DFT results

r²SCAN ΔSCF predicts that an In atom (neighbours O at 2.10, 2.11, 2.15, 2.17 and 2.29 Å; nearest metal Zn at 3.02 Å; 2.97 Å from the defect) at interstitial H (charge +1; as a hydroxyl; nearest metals Ga at 2.5 Å, In at 2.8 Å, In at 2.9 Å, In at 3.0 Å and In at 3.0 Å) in amorphous InGaZnO4 of low density (4.75 g/cm³) (remark: not checked against measurements; a learned potential made the glass; includes a lasting rearrangement of the glass; without the cell's charged background, about 0.2 eV higher per unit of positive charge) has a core-level In 3d binding-energy shift (relative to its element's mean in the defect-free film) of 0.51 eV.